Calculated properties

formula	symmetry	case	theory	result
CdCu2SiSe2Te2	Fmm2	-	HSE06	longest Cu–neighbour distance in the first coordination sphere 2.579 Å
Sn6CuLa2	Amm2	-	r²SCAN	longest Cu–neighbour distance in the first coordination sphere 2.636 Å
Co2PtCuO4	P2/c	at p = 2 GPa	r²SCAN	longest Cu–neighbour distance in the first coordination sphere 1.918 Å; (V − V0)/V0 -0.896 %
Cu2SrO3	Pmmn	uniaxially strained by -3% along [001]	PBEsol	longest Cu–neighbour distance in the first coordination sphere 1.965 Å; mean transverse normal strain 0.265 %
InAlCu4S6	Cm	uniaxially strained by +1% along [001]	r²SCAN	longest Cu–neighbour distance in the first coordination sphere 2.351 Å; mean transverse normal strain -0.337 %
Cu5Sn2S7	C2	(100)-plane biaxial strain: +1.2%	r²SCAN	longest Cu–neighbour distance in the first coordination sphere 2.332 Å; strain perpendicular to the (100) plane -1.408 %
Sn2Cu2AuNi3	Amm2	-	r²SCAN	longest Cu–neighbour distance in the first coordination sphere 3.112 Å